First-principles data

| Crystal | Symmetry | System | Functional | Remark | Result |
|---|---|---|---|---|---|
| CdZn2S3 | P3m1 | neutral Cd vacancy (V_Cd), 24-atom cell, from the pure elements | DFT-PBE | - | energy of formation 3.49 eV |
| AuI (aurous iodide) | P42/ncm | 2D sheet, 3 layers | rVV10 | - | orientationally averaged effective hole mass (harmonic average) 0.363 m₀ |
| HfTa2C3 | P-3m1 | (10-10) surface plane, 5.5 Å film | revPBE | - | electronic DOS in a window of about ±0.2 eV centered on the Fermi energy 0.506 states/eV per atom |
| ZnAs | Pbca | (010) surface, 11.0 Å film | PBEsol+U | - | computed direct band gap 1.048 eV |
| Y2Ge2O7 (yttrium digermanate) | C2/m | substitutional Ti on the Y site (Ti_Y), 1 in 6 | SCAN | - | M_tot per cell 1 μB; maximum spin magnetic moment on a single atom 0.880 μB |
| TiO2 | - | (100) film, about 9 Å thick, with Te for the outermost O | DFT-PBE | - | nearest-neighbor distance averaged over all atoms 2.048 Å; distance between the outermost atomic planes 10.98 Å; dNN between a substituted site and the rest of the film 2.763 Å |
| In2Ga3AlSb5As | Cm | - | vdW-DF | - | computed Eg 0.00 eV |
| B3PAsSb | P3m1 | (11-20) surface plane, 5.1 Å film | DFT (LDA) | - | surface energy 1.57 J/m² |
| CaAl2Si2 | - | (11-20) film, about 8 Å thick, with Y for the outermost Ca | hybrid DFT (HSE06) | - | computed Eg 0.00 eV |
| CoCu | P-6m2 | (11-20) surface plane, 7.4 Å film | DFT-PBE | - | electronic DOS in a window of about ±0.2 eV centered on the Fermi energy 1.043 states/eV per atom; near-EF spin polarization -73.85 %; maximum spin magnetic moment on a single atom 1.856 μB |
| B2 PtAl | - | - | DFT-PBE | - | electronic DOS in a window of about ±0.2 eV centered on the Fermi energy 0.334 states/eV per atom |
| WS2 | P63/mmc | sheet, 1 layer | DFT-PBEsol | - | conduction-band effective mass 0.31 m₀ |
| epsilon-diindium trisulfide | - | substitutional Cd on the In site (Cd_In), 25% Cd | DFT (LDA) | - | unit cell dimension a 6.517 Å; lattice parameter c 17.53 Å; mean dopant–neighbour distance over the 6 closest atoms 2.631 Å; per-atom volume change ΔV/V0 0.083 % |
| Ti2Mo5 | C2/m | (001) surface plane, 13.9 Å film | DFT (r2SCAN) | - | electronic DOS in a window of about ±0.2 eV centered on the Fermi energy 0.969 states/eV per atom |
| WMo | Cmmm | (010) surface plane, 8.9 Å film | LDA (VWN) | - | electronic DOS in a window of about ±0.2 eV centered on the Fermi energy 0.824 states/eV per atom |
| InAlPAs | Pm | - | PBE0 | - | computed width of the largest electronic gap close to EF 2.423 eV; computed energy gap between occupied and unoccupied states 2.423 eV |
| B32 LiZn | - | (111) surface plane, 3.6 Å film | DFT (LDA) | - | work function Φ 3.10 eV |
| BaLa2ZrO6 | P21/c | (001) surface plane, 6.0 Å film | HSE06@PBE | - | computed direct band gap 4.307 eV |
| Ca6Ag6SbAsP4 | P-6 | - | DFT-PBEsol | - | ΔEf -0.78 eV atom⁻¹ |
| ZrTaNbGa9 | Cm | - | DFT-PBEsol | - | mean nearest-neighbour (NN) distance of tantalum for a coordination number of 12 2.833 Å; mean nearest-neighbour (NN) distance of niobium for a coordination number of 12 2.832 Å |
| β-tin-type indium monoantimonide | - | - | revPBE | - | density of states at the Fermi energy 0.424 states/eV per atom; average Fermi velocity 11.54 10⁵ m/s |
| Pb3Sn2S4Se | R3m | (11-20) surface plane, 6.4 Å film | DFT-PBE | - | electron affinity (EA) 3.84 eV |
| CdSbS2Br | C2/m | - | DFT-PBEsol | - | smallest interatomic separation 2.507 Å |
| reidite (zirconium(IV) silicate) | - | (001) surface plane, 8.0 Å film | RPBE | - | ionization potential (IP) 7.25 eV |
| AlCu | - | slab model of the (001) surface, about 13 Å thick (on the ordered crystal's own axes), with Au for the outermost Cu | DFT (LDA) | - | electronic DOS in a window of about ±0.2 eV centered on the Fermi energy 0.304 states/eV per atom |
| In4GaTe5 | R-3m | substitutional Br on the Te site (Br_Te) (site 2 of 3), 20% Br | DFT-PBE | - | electronic DOS in a window of about ±0.4 eV centered on the Fermi energy 0.347 states/eV per atom |
| W2GeSi3 | Cmmm | substitutional vanadium on the W site (next to 10 Si), 1 in 8 | DFT-PBEsol | - | electronic DOS in a window of about ±0.4 eV centered on the Fermi energy 0.207 states/eV per atom |
| D022-ordered CrNi3 | - | (100) surface plane, 3.5 Å film | DFT-PBEsol | not the ground state | magnetization M 0.62 Bohr magnetons per atom |
| Ga2Al4PAs5 | Cm | neutral Al vacancy (V_Al) (site 4 of 4), 36-atom cell, from the pure elements | MACE-MPA-0+D3(BJ) (machine-learned potential) | - | energy of formation 3.58 eV |
| FeCo2 | P-3m1 | (0001) surface plane, 18.5 Å film | DFT-PBE | - | electronic DOS in a window of about ±0.2 eV centered on the Fermi energy 1.197 states/eV per atom; near-EF spin polarization -70.75 %; maximum spin magnetic moment on a single atom 2.525 μB |
| Mg2H2O3 | P-3m1 | 2D sheet, 2 layers | PBE0@PBE | - | computed direct band gap 4.999 eV |
| Sn3GeSe8 | P2/m | - | HSE06@PBE | - | computed Eg 0.84 eV |